Compound	Case	Functional	Remark	log10 of the site-normalized backward rate constant in s⁻¹ at unit coverages, 300 °C
CH3CH2I* → CH2CH2I* + H* on Ru(0001) precovered with 2.9 PF3/nm²	surface cell area 1.02 nm²	harmonic transition-state theory on optB88-vdW//rev-vdW-DF2	the same calculation in rev-vdW-DF2 missed its lab check on clean surfaces' barriers; an adsorbed state may be short-lived	4.9